First-principles data

1. Ir$_6$MnW$_5$ (space group Immm, No. 71): r2SCAN meta-GGA field gradient Vzz (Mn) -1.28 ×10²¹ V/m², field gradient's asymmetry (Mn) 0.61, quadrupole coupling size (Mn) 10.2 MHz, highest NQR line (Mn) 2.89 MHz
2. Sc$_4$Se$_3$Si (space group P2/c, No. 13): r2SCAN meta-GGA elastic constant (C46) 15.9 GPa
3. GaMg$_2$Ti (space group P4/mmm, No. 123): r2SCAN meta-GGA interband ε2 (0.5 eV) 18, interband ε2 (0.75 eV) 23, interband ε2 (1 eV) 25, interband ε2 (1.25 eV) 32, interband ε2 (1.5 eV) 30, interband ε2 (2 eV) 26
4. Br$_6$LiTcTl (space group P$\bar{3}$1c, No. 163): r2SCAN+rVV10 largest spin moment within a sphere 2.17 μB
5. C$_7$H$_{12}$O$_4$ (space group C2, No. 5): HSE06 hybrid DFT calculated least direct gap 5.91 eV, calculated band gap with spin-orbit coupling 5.87 eV
6. C$_{26}$H$_{22}$Bi$_2$Br$_6$S$_4$ (space group P$\bar{1}$, No. 2): r2SCAN+rVV10 elastic constant (C11) 30.4 GPa, elastic constant (C12) 10.2 GPa, elastic constant (C13) 9.2 GPa, elastic constant (C22) 15.7 GPa, elastic constant (C23) 8.9 GPa, elastic constant (C33) 21.1 GPa
7. C₅H₆AgN₃O₂ (space group #43): r2SCAN+rVV10 shifted to the HSE06 gap refractive index at 589 nm (along a) 1.97, refractive index at 589 nm (along b) 1.89, refractive index at 589 nm (along c) 1.67
8. Al$_5$MnNiZr (space group I4mm, No. 107): r2SCAN meta-GGA electrons per atom (filled shells, Al 3p) 2.2, band centre from the Fermi level (filled shells, Al 3p) -3.91 eV
9. Nb2Pd3Pt4 (space group C2/m): r2SCAN meta-GGA volume 15.4 Å³/atom
10. La2MnPt4Si3 (space group P-4m2): r2SCAN meta-GGA electrons per atom (filled shells, Pt 5d) 8.9, band centre from the Fermi level (filled shells, Pt 5d) -4.12 eV, electrons per atom (filled shells, Si 3p) 2.9, band centre from the Fermi level (filled shells, Si 3p) -3.82 eV
11. AlTi2O4 (space group I-4): HSE06 hybrid DFT sizes of the largest moments within atomic spheres (Ti) 0.91 μB
12. Ca$_2$LaZn (space group I4/mmm, No. 139): r2SCAN meta-GGA electrons per atom (filled shells, La 5d) 3.1, band centre from the Fermi level (filled shells, La 5d) -1.14 eV, electrons per atom (filled shells, La 4f) 0.1, band centre from the Fermi level (filled shells, La 4f) -0.84 eV, electrons per atom (filled shells, Zn 3d) 10, band centre from the Fermi level (filled shells, Zn 3d) -7.17 eV
13. Cs$_2$K$_2$O$_5$Te (space group P4$_2$/mnm, No. 136): r2SCAN meta-GGA mean Bader basin volume (Cs) 34.5 Å³, mean Bader basin volume (K) 18.3 Å³, mean Bader basin volume (Te) 11.4 Å³, mean Bader basin volume (O) 17.1 Å³
14. Ca4BiAsN (space group Cmcm): r2SCAN+rVV10 unscreened plasma energy of free electrons 2.44 eV, least unscreened plasma energy over polarisations 2.07 eV, lowest plasmon 1.58 eV, width of clear window above plasmon 1.10 eV, sunlight absorbed by an opaque piece 68 %, daylight through a 10 nm film 92 %
15. NbO$_6$PaSr (space group P$\bar{3}$1c, No. 163): r2SCAN meta-GGA nearest neighbours (Nb–O) 2.00 Å, nearest neighbours (Pa–O) 2.17 Å, nearest neighbours (Sr–O) 2.57 Å
16. BrLaTe (space group Pnma, No. 62): r2SCAN+rVV10 shifted to the HSE06 gap refractive index at long wavelengths 2.76, electronic permittivity 7.62, refractive index at 589 nm 3.14, birefringence at long wavelengths 0.101, birefringence at 589 nm 0.228, onset of direct absorption at 1 per μm 2.23 eV